crystal; space group; case; method; remark; kinematic threshold energy Eth of incident Xe ions for any lasting lattice damage [eV]; threshold electron energy for any lasting knock-on damage [keV]
hexagonal AlN; P63mc, No. 186; struck Al lattice atom, wz, primary knock-on atom with 4 N neighbours, 192 atoms, T = 0 K, launched along [-0.52 1 -0.48 0.13], 41° off a bond, passing 0.4 Å from the Al atom 3.1 Å downrange; r2SCAN molecular dynamics; "not checked against measurements; from the kinematics of one head-on collision with a free atom"; 104; 490